Computed values

Within HSE12s, ScZnIn (F4̄3m) (remark: without LO-TO splitting) is found to have a highest Γ-point phonon frequency of 223 cm-1.

Within HSE06 hybrid DFT, CaLi₂Zn₂ (I4/mmm) (remark: without LO-TO splitting) is found to have a highest Γ-point phonon frequency of 352 cm-1.

GaIn₂As₂Sb (P3m1) was studied in r2SCAN meta-GGA (remark: without LO-TO splitting), where its highest Γ-point phonon frequency equals 218 cm-1.

Within r2SCAN meta-GGA, Ca₂FeO₂F₂ (I4/mmm) (remark: without LO-TO splitting) is found to have a highest Γ-point phonon frequency of 590 cm-1.

MgLa₂SiO₆ (R3̄) was studied in DFT (PBEsol) (remark: without LO-TO splitting), where its highest Γ-point phonon frequency equals 759 cm-1.

Within DFT (PBEsol), Al₄PAsSb₂ (R3m) (remark: without LO-TO splitting) is found to have a highest Γ-point phonon frequency of 415 cm-1.

Within MACE-MPA-0 (machine-learned potential), WMo₅N₃ (P3m1) (remark: without LO-TO splitting) is found to have a highest Γ-point phonon frequency of 498 cm-1.

Within CHGNet 0.3.0 (machine-learned potential), CuMnAs (P4/nmm) (-3% (001) biaxial strain) (remark: not the ground state; without LO-TO splitting) is found to have a highest Γ-point phonon frequency of 197 cm-1.

Within PET-OMat-S (machine-learned potential), Nb2MoO8 (Cmm2) (remark: without LO-TO splitting) is found to have a highest Γ-point phonon frequency of 890 cm-1.

1T-PtTe₂ (+1.5% shear, axes [11̄00] and [112̄0]) was studied in HSEsol (remark: without LO-TO splitting), where its highest Γ-point phonon frequency equals 183 cm-1.

AlAsS₄ (I4̄) was studied in r2SCAN meta-GGA (remark: without LO-TO splitting), where its highest Γ-point phonon frequency equals 453 cm-1.

HfV₂N (P4/nmm) (using the HfTa₂N cell parameters) was studied in PET-OMat-S (machine-learned potential) (remark: without LO-TO splitting), where its highest Γ-point phonon frequency equals 416 cm-1.